Q: What does r²SCAN give for BaCa2Au4 (Immm)?
A: The formation energy is -0.84 eV per atom.

Q: What does r²SCAN+rVV10 give for Rh3 Si2 Y1 (Imma, no. 74)?
A: The share of sunlight that a flat surface absorbs is 46 %, the plasmonic quality −ε1/ε2 at 633 nm is 0.00, the reflectance at 633 nm is 53 %, the transmittance of daylight through a film 10 nm thick is 23 % and the contrast of the reflectance between polarisations at 633 nm is 14 points.